Relaxed structures from a DFT study of these cases:
- an O vacancy with added F near the interface of nitrided SiO2 on the polar faces of 4H-SiC
- an O vacancy near the interface of nitrided SiO2 on the polar faces of 4H-SiC

They can include metastable forms and reference structures, such as a clean host or a free molecule. Learned potentials proposed many of the starting structures, and made any amorphous part.

A periodic cell (C83FH3N13O61Si122, charge +1), relaxed in r2SCAN:
283
Lattice="11.0972 0 0 -0.4268 11.089 0 -0.4669 -0.38 26.8402" pbc="T T T"
C 7.985 0.699 0.546
C 2.026 2.057 0.715
C 3.286 7.287 0.696
C 0.208 7.947 0.689
C 10.128 2.938 0.798
C 6.341 6.514 0.756
N 5.004 1.375 0.926
C 1.214 5.056 0.866
N 8.374 8.784 0.89
N 5.405 9.564 0.869
N 2.449 10.248 0.944
N 10.543 10.969 0.9
N 7.094 3.606 0.974
N 4.192 4.282 0.975
N 9.25 5.822 1.009
Si 9.728 1.133 1.308
Si 5.027 7.851 1.28
Si 1.993 8.549 1.333
Si 10.045 9.287 1.295
Si 7.103 10.005 1.254
Si 1.576 0.323 1.36
Si 6.68 1.9 1.351
Si 3.757 2.586 1.361
Si 0.763 3.33 1.425
Si 8.776 4.134 1.431
Si 5.841 4.775 1.435
Si 2.943 5.513 1.426
Si 8.049 7.074 1.404
Si 4.138 10.756 1.361
Si -0.159 6.248 1.467
C 9.683 1.131 3.216
C 6.709 1.854 3.245
C 4.993 7.771 3.2
C 1.992 8.495 3.232
C 10.125 9.237 3.213
C 7.128 10.026 3.188
C 1.577 0.376 3.252
C 3.712 2.589 3.261
C 0.745 3.331 3.295
C 8.831 4.085 3.301
C 5.855 4.826 3.304
C 2.881 5.561 3.296
C -0.12 6.285 3.32
C 7.979 7.055 3.281
C 4.141 10.731 3.252
Si 8.837 10.484 3.844
Si 6.276 0.138 3.876
Si 3.286 0.867 3.89
Si 0.299 1.602 3.883
Si 8.406 2.35 3.887
Si 5.425 3.087 3.897
Si 2.453 3.826 3.911
Si 10.547 4.558 3.921
Si 7.556 5.326 3.92
Si 4.582 6.061 3.903
Si 1.591 6.784 3.906
Si 9.69 7.536 3.904
Si 6.698 8.295 3.858
Si 3.71 9.004 3.862
Si 0.721 9.736 3.872
C 6.275 0.135 5.783
C 3.289 0.871 5.789
C 0.299 1.605 5.78
C 8.411 2.348 5.786
C 5.431 3.091 5.791
C 2.447 3.831 5.8
C 10.548 4.566 5.805
C 7.557 5.322 5.805
C 4.579 6.061 5.795
C 1.587 6.788 5.801
C 9.688 7.535 5.795
C 6.694 8.28 5.772
C 3.71 9.001 5.775
C 0.726 9.734 5.775
C 8.835 10.477 5.756
Si 1.581 0.368 6.394
Si 9.689 1.107 6.389
Si 6.706 1.857 6.41
Si 3.727 2.597 6.407
Si 0.735 3.332 6.404
Si 8.833 4.082 6.402
Si 5.851 4.821 6.416
Si 2.875 5.561 6.411
Si -0.128 6.301 6.407
Si 7.978 7.048 6.413
Si 4.994 7.781 6.412
Si 2.007 8.511 6.417
Si 10.117 9.256 6.406
Si 7.128 9.996 6.4
Si 4.14 10.726 6.407
C 1.584 0.364 8.283
C 9.689 1.103 8.277
C 6.705 1.86 8.309
C 3.732 2.601 8.293
C 0.736 3.335 8.294
C 8.827 4.087 8.283
C 5.847 4.82 8.312
C 2.877 5.56 8.297
C -0.133 6.307 8.291
C 7.981 7.043 8.314
C 4.992 7.776 8.312
C 2.005 8.509 8.322
C 10.119 9.258 8.309
C 7.126 9.992 8.303
C 4.139 10.725 8.313
Si -0.117 -0.107 8.929
Si 7.986 0.626 8.926
Si 4.995 1.364 8.933
Si 2.034 2.078 8.886
Si 10.095 2.837 8.863
Si 7.13 3.592 8.929
Si 4.143 4.326 8.944
Si 1.163 5.094 8.889
Si 9.268 5.804 8.927
Si 6.271 6.545 8.94
Si 0.292 8.02 8.947
Si 8.412 8.77 8.935
Si 5.419 9.493 8.941
Si 2.429 10.233 8.95
Si 3.287 7.278 8.953
C 10.087 2.835 10.722
C -0.109 -0.098 10.847
C 7.988 0.631 10.837
C 4.99 1.364 10.841
C 2.044 2.068 10.755
C 7.136 3.595 10.835
C 1.164 5.105 10.758
C 9.271 5.802 10.841
C 6.275 6.544 10.844
C 8.414 8.777 10.838
C 4.146 4.328 10.861
C 3.279 7.27 10.867
C 0.279 8.016 10.865
C 5.412 9.483 10.851
C 2.421 10.228 10.869
Si 0.735 3.335 11.157
Si 9.711 1.141 11.422
Si 6.695 1.87 11.425
Si 8.865 4.068 11.422
Si 7.987 7.046 11.44
Si 7.118 9.993 11.45
Si 1.591 0.394 11.502
Si 3.703 2.602 11.463
Si 5.862 4.824 11.478
Si 2.844 5.542 11.491
Si -0.119 6.276 11.491
Si 4.984 7.749 11.493
Si 1.984 8.494 11.49
Si 10.119 9.276 11.475
Si 4.136 10.722 11.459
C 0.734 3.328 12.886
C 6.68 1.878 13.327
C 7.999 7.057 13.311
C 9.725 1.167 13.359
C 3.691 2.612 13.382
C 8.901 4.051 13.375
C 5.904 4.832 13.401
C 2.824 5.504 13.437
C 4.967 7.722 13.423
C 1.966 8.485 13.38
C 10.114 9.312 13.394
C 7.109 10.004 13.35
C 4.132 10.712 13.358
C 1.59 0.416 13.503
C -0.129 6.252 13.454
Si 8.4 2.356 13.792
Si 6.246 0.143 13.934
Si 0.376 1.843 13.915
Si 2.216 3.741 13.898
Si -0.362 4.388 13.916
Si 7.654 5.338 13.938
Si 3.68 8.979 13.939
Si 8.804 10.537 13.931
Si 3.331 0.889 14.013
Si 5.414 3.139 14.001
Si 9.678 7.581 13.969
Si 6.694 8.254 13.979
Si 4.548 5.964 14.064
Si 1.568 6.735 14.097
Si 0.722 9.742 14.083
C 0.738 3.301 15.213
H 6.711 8.261 15.462
O 3.637 0.976 15.642
F 8.367 2.147 15.598
O 7.968 5.439 15.552
O 3.492 8.951 15.564
O 8.559 10.759 15.586
N 6.284 0.404 15.694
O 4.554 5.674 15.705
N 9.504 7.784 15.679
N 5.408 3.103 15.766
N 0.741 9.432 15.831
N 1.637 6.801 15.876
Si 7.855 0.589 16.263
Si 5.037 1.482 16.315
H 0.731 3.278 16.302
Si 2.141 8.442 16.311
Si 8.993 6.327 16.447
O 10.364 5.451 16.712
Si -0.613 8.777 16.713
Si 5.02 4.503 16.751
Si 0.62 6.26 17.198
O 6.135 5.176 17.723
O 0.033 7.69 17.739
O 7.913 0.892 17.794
O 3.922 3.926 17.834
O 8.224 6.785 17.759
O 2.6 8.428 17.836
O 9.752 9.701 17.823
O 4.911 1.519 17.927
Si 6.88 6.358 18.541
O 1.169 5.659 18.619
O 5.958 7.683 18.693
O 0.292 0.649 18.819
Si 4 2.597 18.778
O 2.52 1.994 18.979
Si 10.023 10.471 19.222
Si 7.623 0.392 19.326
O 6.036 10.346 19.321
Si 2.474 8.859 19.377
O 2.084 10.428 19.38
Si 1.726 0.743 19.581
O 9.015 -0.233 19.788
Si 5.541 8.839 19.755
O 7.443 5.817 19.944
Si 0.69 6.376 20.043
O 3.954 8.784 20.008
O 10.148 6.223 20.118
O 1.438 7.838 20.102
O 7.421 1.754 20.151
O 4.642 2.82 20.229
O -0.371 9.804 20.555
Si 8.813 5.533 20.766
O 8.933 3.904 20.877
O 6.244 8.452 21.146
O 1.407 0.865 21.176
Si 7.927 2.726 21.367
O 1.197 5.649 21.4
Si 5.132 2.624 21.759
Si 0.208 10.666 21.835
O 6.552 3.395 21.922
O 7.582 10.445 22.15
O 5.444 1.078 22.154
O 8.578 6.157 22.225
O 8.663 1.842 22.507
Si 6.607 9.214 22.511
O 10.517 0.028 22.772
O 3.98 3.122 22.756
O 1.264 9.899 22.793
Si 8.967 0.328 23.008
Si 1.295 5.782 23.007
O 5.303 9.81 23.246
O 2.349 6.924 23.445
Si 5.276 0.239 23.533
Si 7.732 6.623 23.501
O 7.349 8.18 23.459
O 1.831 4.373 23.559
O 6.398 5.72 23.663
O -0.1 6.128 23.733
O 3.713 0.23 23.855
Si 3.185 3.663 24.047
Si 2.035 10.357 24.155
O 8.613 0.003 24.569
O 4.591 7.322 24.699
O 6.134 0.866 24.777
O 4.205 4.681 24.782
Si 5.3 5.866 24.83
O 8.636 6.539 24.817
Si 2.994 7.526 24.792
O 2.577 9.063 24.93
O 1.502 0.131 25.119
O 2.652 2.532 25.073
Si 10.126 6.05 25.097
O -0.055 2.158 25.206
O 8.268 2.362 25.346
Si 7.595 0.862 25.514
O 9.978 4.467 25.459
Si 1.422 1.651 25.678
Si 9.732 2.909 25.818
O 2.526 6.702 26.119
O -0.285 7.142 26.121
O 6.136 5.863 26.207
H 0.791 4.682 26.615

A periodic cell (C83FH3N13O61Si122, charge -1), relaxed in r2SCAN:
283
Lattice="11.0972 0 0 -0.4268 11.089 0 -0.4669 -0.38 26.8402" pbc="T T T"
C 7.988 0.7 0.537
C 2.03 2.057 0.71
C 3.287 7.288 0.694
C 0.209 7.946 0.688
C 10.131 2.939 0.795
C 6.341 6.513 0.755
N 5.007 1.374 0.923
C 1.217 5.056 0.862
N 8.377 8.783 0.887
N 5.408 9.563 0.866
N 2.452 10.246 0.94
N 10.546 10.967 0.895
N 7.097 3.605 0.97
N 4.196 4.281 0.971
N 9.252 5.821 1.006
Si 9.73 1.133 1.306
Si 5.029 7.85 1.282
Si 1.996 8.548 1.335
Si 10.048 9.286 1.299
Si 7.106 10.005 1.254
Si 1.58 0.322 1.359
Si 6.684 1.899 1.351
Si 3.76 2.585 1.363
Si 0.766 3.329 1.425
Si 8.779 4.132 1.433
Si 5.844 4.774 1.437
Si 2.947 5.512 1.426
Si 8.051 7.073 1.405
Si 4.142 10.754 1.363
Si -0.156 6.247 1.467
C 1.581 0.374 3.248
C 9.687 1.129 3.21
C 6.714 1.851 3.241
C 4.997 7.768 3.197
C 1.995 8.493 3.23
C 10.129 9.235 3.211
C 7.132 10.024 3.183
C 4.146 10.728 3.248
C 3.716 2.587 3.258
C 0.749 3.329 3.29
C 8.835 4.083 3.298
C 5.859 4.823 3.301
C 2.886 5.559 3.292
C -0.116 6.282 3.317
C 7.983 7.052 3.278
Si 8.841 10.482 3.848
Si 6.28 0.135 3.88
Si 3.291 0.864 3.893
Si 0.304 1.599 3.886
Si 8.411 2.347 3.891
Si 5.43 3.084 3.901
Si 2.457 3.824 3.915
Si 10.551 4.556 3.925
Si 7.56 5.323 3.925
Si 4.587 6.057 3.907
Si 1.594 6.781 3.911
Si 9.694 7.533 3.909
Si 6.703 8.292 3.862
Si 3.714 9.001 3.866
Si 0.725 9.734 3.877
C 6.281 0.13 5.779
C 3.295 0.866 5.785
C 0.305 1.6 5.776
C 8.417 2.344 5.782
C 5.437 3.086 5.787
C 2.452 3.827 5.795
C 10.554 4.562 5.801
C 7.563 5.317 5.802
C 4.585 6.056 5.792
C 1.592 6.784 5.798
C 9.694 7.53 5.792
C 6.7 8.275 5.769
C 3.716 8.996 5.771
C 0.732 9.73 5.772
C 8.841 10.473 5.753
Si 1.587 0.364 6.402
Si 9.695 1.103 6.398
Si 6.712 1.852 6.42
Si 3.732 2.593 6.414
Si 0.741 3.327 6.413
Si 8.839 4.076 6.411
Si 5.857 4.816 6.425
Si 2.881 5.556 6.419
Si -0.123 6.296 6.416
Si 7.985 7.042 6.423
Si 5 7.777 6.42
Si 2.013 8.506 6.425
Si 10.123 9.251 6.415
Si 7.134 9.991 6.409
Si 4.146 10.721 6.414
C 1.592 0.358 8.279
C 9.697 1.097 8.273
C 6.713 1.854 8.305
C 3.738 2.596 8.288
C 0.742 3.328 8.29
C 8.835 4.08 8.279
C 5.855 4.813 8.309
C 2.884 5.554 8.294
C -0.127 6.299 8.29
C 7.989 7.035 8.312
C 5 7.77 8.308
C 2.013 8.504 8.32
C 10.127 9.252 8.305
C 7.135 9.986 8.298
C 4.146 10.718 8.306
Si -0.109 -0.113 8.944
Si 7.995 0.621 8.941
Si 5.002 1.357 8.942
Si 2.041 2.071 8.896
Si 10.098 2.829 8.878
Si 7.14 3.585 8.943
Si 1.17 5.086 8.898
Si 9.274 5.792 8.945
Si 6.279 6.539 8.949
Si 8.42 8.763 8.945
Si 4.151 4.318 8.954
Si 3.295 7.272 8.961
Si 0.299 8.013 8.957
Si 5.427 9.488 8.951
Si 2.437 10.229 8.962
C 10.092 2.826 10.723
C -0.099 -0.105 10.843
C 7.997 0.625 10.83
C 4.996 1.357 10.827
C 2.052 2.061 10.754
C 7.147 3.59 10.83
C 1.173 5.096 10.756
C 9.278 5.783 10.846
C 6.283 6.537 10.84
C 8.424 8.768 10.833
C 5.423 9.477 10.845
C 4.155 4.32 10.858
C 3.289 7.262 10.864
C 0.289 8.006 10.86
C 2.433 10.222 10.87
Si 0.737 3.324 11.167
Si 6.706 1.864 11.446
Si 8 7.037 11.448
Si 1.599 0.388 11.519
Si 9.715 1.137 11.461
Si 3.715 2.59 11.475
Si 8.87 4.039 11.478
Si 5.876 4.813 11.486
Si 2.853 5.532 11.498
Si -0.114 6.264 11.501
Si 4.996 7.747 11.5
Si 1.993 8.488 11.496
Si 10.128 9.272 11.483
Si 7.13 9.993 11.466
Si 4.153 10.72 11.479
C 0.739 3.316 12.889
C 9.741 1.154 13.339
C 6.667 1.873 13.281
C 8.008 7.044 13.309
C 7.127 10 13.338
C 3.698 2.606 13.381
C 8.901 4.015 13.404
C 5.914 4.825 13.393
C 2.835 5.496 13.432
C 4.98 7.718 13.417
C 1.979 8.477 13.378
C 10.128 9.296 13.382
C 4.156 10.702 13.364
C 1.611 0.412 13.509
C -0.12 6.238 13.45
Si 0.359 1.827 13.922
Si 2.22 3.726 13.902
Si -0.373 4.362 13.923
Si 7.673 5.313 13.941
Si 3.697 8.981 13.937
Si 6.287 0.164 13.986
Si 3.364 0.881 14.034
Si 8.359 2.282 14.042
Si 5.44 3.114 13.993
Si 9.687 7.575 13.959
Si 6.713 8.265 13.978
Si 8.82 10.542 13.963
Si 4.565 5.959 14.053
Si 1.575 6.724 14.088
Si 0.727 9.74 14.074
C 0.759 3.299 15.207
H 6.718 8.249 15.458
O 3.702 0.978 15.648
O 7.945 5.455 15.562
O 3.494 8.931 15.561
O 8.598 10.723 15.575
N 6.406 0.461 15.675
O 4.568 5.689 15.696
N 9.511 7.775 15.671
N 5.435 3.117 15.758
N 0.743 9.428 15.822
N 1.639 6.794 15.87
Si 8.249 1.048 16.134
Si 5.163 1.445 16.295
H 0.737 3.262 16.294
Si 2.135 8.439 16.297
Si 8.99 6.327 16.439
F 9.672 1.783 16.607
Si 5.036 4.501 16.725
O 10.359 5.447 16.711
Si -0.627 8.793 16.697
Si 0.609 6.265 17.18
O 7.705 1.026 17.693
O 6.129 5.192 17.724
O 0.027 7.694 17.723
O 3.926 3.948 17.816
O 8.238 6.783 17.767
O 2.587 8.431 17.83
O 9.76 9.698 17.831
O 4.924 1.532 17.913
Si 6.875 6.378 18.521
O 1.16 5.675 18.615
Si 4.009 2.602 18.728
O 5.96 7.708 18.671
O 0.306 0.677 18.802
O 2.527 2.007 18.953
Si 7.56 0.482 19.169
Si 9.982 10.541 19.181
O 6.014 10.38 19.309
Si 2.469 8.87 19.363
O 2.077 10.435 19.393
Si 1.732 0.762 19.553
O 8.969 -0.109 19.679
Si 5.539 8.878 19.715
O 7.422 5.854 19.947
Si 0.675 6.4 20.021
O 3.95 8.785 19.994
O 7.339 1.774 20.132
O 10.134 6.237 20.12
O 1.419 7.864 20.105
O 4.609 2.841 20.21
O -0.45 9.878 20.555
Si 8.795 5.537 20.742
O 8.908 3.909 20.843
O 6.234 8.473 21.117
O 1.419 0.898 21.157
Si 7.885 2.733 21.316
O 1.183 5.669 21.387
Si 5.117 2.646 21.723
Si 0.187 10.721 21.808
O 6.529 3.424 21.907
O 5.432 1.105 22.149
O 7.654 10.418 22.115
O 8.576 6.129 22.225
O 8.613 1.859 22.481
Si 6.633 9.227 22.468
O 3.971 3.138 22.743
O 10.536 0.123 22.784
O 1.235 9.929 22.772
Si 8.967 0.358 22.974
Si 1.285 5.789 22.988
O 5.352 9.845 23.232
O 2.35 6.919 23.439
O 7.342 8.174 23.428
Si 5.282 0.259 23.517
O 1.815 4.379 23.548
Si 7.726 6.621 23.483
O 6.387 5.725 23.662
O -0.102 6.142 23.732
O 3.718 0.218 23.843
Si 3.176 3.675 24.028
Si 2.023 10.366 24.126
O 8.596 0.024 24.538
O 4.583 7.336 24.703
O 6.122 0.891 24.778
O 4.186 4.699 24.772
Si 5.289 5.877 24.825
O 8.627 6.544 24.806
Si 2.983 7.532 24.784
O 2.549 9.064 24.905
O 1.508 0.141 25.11
O 2.65 2.543 25.062
Si 10.117 6.058 25.089
O -0.051 2.169 25.207
O 8.269 2.373 25.346
Si 7.591 0.873 25.498
O 9.976 4.475 25.456
Si 1.427 1.658 25.673
Si 9.733 2.916 25.817
O 2.518 6.713 26.117
O -0.293 7.147 26.118
O 6.125 5.863 26.203
H 0.793 4.684 26.611

A periodic cell (C83FH3N13O61Si122, charge +1), relaxed in HSE06:
283
Lattice="11.0972 0 0 -0.4268 11.089 0 -0.4669 -0.38 26.8402" pbc="T T T"
C 7.99 0.7 0.565
C 2.032 2.061 0.735
C 3.289 7.292 0.71
C 0.206 7.945 0.7
C 10.131 2.939 0.824
C 6.338 6.518 0.769
C 1.215 5.059 0.89
N 8.375 8.787 0.917
N 5.407 9.566 0.898
N 10.546 10.97 0.925
N 5.008 1.377 0.954
N 7.097 3.608 1
N 4.195 4.284 1.002
N 9.249 5.823 1.037
N 2.452 10.249 0.969
Si 9.732 1.133 1.33
Si 5.027 7.854 1.307
Si 10.047 9.287 1.317
Si 7.105 10.007 1.278
Si 1.579 0.324 1.38
Si 6.684 1.902 1.373
Si 3.762 2.589 1.387
Si 0.767 3.332 1.447
Si 2.947 5.517 1.446
Si 8.047 7.077 1.425
Si 1.992 8.55 1.352
Si 4.14 10.758 1.388
Si 8.777 4.136 1.456
Si 5.844 4.778 1.457
Si -0.16 6.249 1.489
C 9.684 1.133 3.234
C 4.993 7.773 3.221
C 1.992 8.497 3.249
C 10.126 9.238 3.23
C 7.13 10.029 3.207
C 1.579 0.379 3.27
C 6.712 1.856 3.264
C 3.714 2.591 3.281
C 0.747 3.333 3.314
C 8.832 4.087 3.322
C 5.857 4.829 3.324
C 2.883 5.565 3.315
C -0.12 6.287 3.34
C 7.978 7.057 3.3
C 4.142 10.733 3.274
Si 6.277 0.14 3.894
Si 3.287 0.869 3.907
Si 0.3 1.604 3.899
Si 8.408 2.352 3.904
Si 5.428 3.089 3.912
Si 2.455 3.829 3.927
Si 10.548 4.56 3.937
Si 7.557 5.329 3.936
Si 4.584 6.063 3.92
Si 1.591 6.787 3.922
Si 9.689 7.538 3.919
Si 6.699 8.298 3.875
Si 3.709 9.005 3.879
Si 0.722 9.738 3.887
Si 8.839 10.486 3.859
C 6.276 0.137 5.796
C 3.29 0.873 5.802
C 0.3 1.607 5.792
C 8.412 2.35 5.799
C 5.433 3.093 5.803
C 2.448 3.834 5.812
C 10.549 4.568 5.817
C 7.557 5.324 5.818
C 4.58 6.063 5.808
C 1.588 6.79 5.813
C 9.688 7.537 5.807
C 6.694 8.282 5.785
C 3.71 9.003 5.787
C 0.727 9.736 5.786
C 8.836 10.479 5.768
Si 1.581 0.369 6.403
Si 9.69 1.109 6.398
Si 6.707 1.859 6.42
Si 3.728 2.6 6.416
Si 0.736 3.334 6.413
Si 8.833 4.084 6.411
Si 5.852 4.824 6.426
Si 2.876 5.563 6.42
Si -0.128 6.304 6.415
Si 7.978 7.05 6.423
Si 4.994 7.784 6.423
Si 2.007 8.513 6.427
Si 10.118 9.258 6.415
Si 7.128 9.998 6.41
Si 4.141 10.728 6.417
C 1.584 0.365 8.288
C 9.689 1.104 8.282
C 6.705 1.862 8.316
C 3.733 2.604 8.299
C 0.737 3.337 8.301
C 8.827 4.089 8.289
C 5.847 4.822 8.319
C 2.878 5.563 8.302
C -0.133 6.309 8.295
C 7.981 7.045 8.32
C 4.992 7.778 8.318
C 2.005 8.511 8.329
C 10.119 9.261 8.315
C 7.126 9.994 8.31
C 4.138 10.727 8.319
Si -0.116 -0.106 8.932
Si 7.986 0.628 8.93
Si 4.995 1.366 8.937
Si 2.035 2.078 8.887
Si 10.093 2.838 8.863
Si 7.129 3.594 8.932
Si 4.143 4.328 8.948
Si 1.164 5.097 8.89
Si 9.268 5.806 8.93
Si 6.271 6.547 8.944
Si 8.412 8.772 8.938
Si 5.419 9.494 8.945
Si 3.287 7.279 8.957
Si 0.292 8.022 8.951
Si 2.428 10.235 8.954
C 10.085 2.836 10.719
C -0.109 -0.097 10.847
C 7.987 0.633 10.836
C 4.989 1.366 10.84
C 2.045 2.068 10.753
C 7.136 3.598 10.835
C 1.165 5.109 10.755
C 9.271 5.804 10.839
C 6.274 6.546 10.844
C 8.414 8.78 10.838
C 4.146 4.33 10.861
C 3.278 7.271 10.867
C 0.278 8.018 10.864
C 5.411 9.484 10.851
C 2.42 10.229 10.869
Si 0.735 3.337 11.141
Si 9.711 1.143 11.418
Si 6.694 1.873 11.42
Si 8.865 4.069 11.418
Si 7.988 7.049 11.434
Si 7.116 9.995 11.445
Si 1.591 0.396 11.5
Si 3.702 2.604 11.459
Si 5.862 4.826 11.476
Si 2.843 5.543 11.489
Si -0.119 6.277 11.488
Si 4.983 7.75 11.491
Si 1.983 8.494 11.486
Si 10.118 9.278 11.471
Si 4.135 10.724 11.455
C 0.733 3.33 12.868
C 6.677 1.882 13.319
C 7.999 7.06 13.303
C 7.106 10.007 13.342
C 9.726 1.17 13.351
C 3.688 2.616 13.374
C 8.903 4.052 13.365
C 5.906 4.834 13.396
C 2.822 5.504 13.431
C -0.131 6.251 13.446
C 4.965 7.721 13.417
C 1.964 8.484 13.373
C 10.112 9.314 13.386
C 4.13 10.713 13.351
C 1.588 0.418 13.494
Si 8.399 2.357 13.779
Si 6.243 0.147 13.923
Si 0.375 1.846 13.896
Si 2.212 3.742 13.882
Si -0.362 4.388 13.9
Si 7.658 5.341 13.927
Si 3.677 8.978 13.929
Si 8.801 10.54 13.921
Si 3.33 0.892 14.002
Si 5.411 3.142 13.993
Si 9.678 7.582 13.959
Si 6.694 8.256 13.968
Si 4.547 5.963 14.057
Si 1.565 6.735 14.09
Si 0.721 9.742 14.071
C 0.735 3.301 15.186
H 6.713 8.265 15.449
O 7.979 5.442 15.536
O 3.638 0.981 15.626
F 8.365 2.149 15.582
O 3.486 8.947 15.551
O 8.551 10.765 15.572
N 6.281 0.413 15.679
O 4.55 5.667 15.695
N 9.507 7.786 15.669
N 5.403 3.107 15.756
N 0.74 9.429 15.813
N 1.634 6.8 15.867
Si 7.851 0.597 16.245
Si 5.034 1.488 16.3
H 0.727 3.275 16.274
Si 2.134 8.441 16.293
Si 8.999 6.328 16.434
Si 5.021 4.504 16.745
O 10.368 5.452 16.699
Si -0.608 8.776 16.699
Si 0.618 6.263 17.19
O 6.136 5.185 17.709
O 8.225 6.78 17.744
O 0.031 7.688 17.725
O 7.907 0.896 17.776
O 3.935 3.927 17.837
O 2.586 8.439 17.818
O 9.781 9.709 17.814
O 4.907 1.521 17.91
Si 6.886 6.358 18.532
O 1.161 5.663 18.614
O 5.971 7.683 18.694
O 0.288 0.663 18.819
Si 4 2.591 18.769
O 2.519 1.991 18.957
Si 10.029 10.479 19.215
Si 7.623 0.387 19.304
O 6.036 10.345 19.299
Si 2.468 8.863 19.358
O 2.073 10.429 19.374
Si 1.724 0.748 19.571
Si 5.539 8.844 19.742
O 9.009 -0.249 19.758
O 7.454 5.815 19.93
Si 0.688 6.381 20.039
O 3.951 8.786 19.976
O 7.425 1.74 20.14
O 10.149 6.215 20.122
O 1.433 7.843 20.083
O 4.626 2.79 20.229
O -0.371 9.832 20.559
Si 8.814 5.52 20.76
O 8.928 3.892 20.858
O 6.226 8.477 21.142
O 1.416 0.882 21.164
Si 7.92 2.719 21.352
O 1.194 5.674 21.405
Si 5.129 2.618 21.757
Si 0.211 10.697 21.834
O 6.545 3.394 21.892
O 5.451 1.083 22.177
O 8.573 6.124 22.225
O 7.613 10.434 22.15
O 8.642 1.844 22.505
Si 6.622 9.218 22.506
O 10.524 0.07 22.767
O 3.989 3.124 22.76
O 1.262 9.936 22.8
Si 8.97 0.339 23.009
Si 1.295 5.783 23.012
O 5.338 9.822 23.263
O 7.361 8.165 23.431
O 1.842 4.371 23.536
Si 7.739 6.611 23.499
O 2.339 6.923 23.466
Si 5.292 0.243 23.553
O 6.404 5.718 23.688
O -0.093 6.112 23.759
O 3.732 0.22 23.876
Si 3.19 3.669 24.045
Si 2.038 10.369 24.164
O 8.615 0.014 24.568
O 4.584 7.325 24.692
O 6.145 0.869 24.799
O 4.203 4.69 24.78
Si 5.295 5.874 24.841
O 8.646 6.543 24.812
Si 2.99 7.532 24.804
O 2.559 9.063 24.93
O 1.516 0.148 25.132
O 2.651 2.548 25.079
Si 10.128 6.05 25.116
O -0.045 2.174 25.236
O 8.282 2.36 25.371
Si 7.607 0.864 25.529
O 9.973 4.474 25.494
Si 1.432 1.664 25.696
Si 9.739 2.914 25.847
O 2.545 6.724 26.146
O -0.294 7.139 26.149
O 6.106 5.88 26.23
H 0.787 4.685 26.641
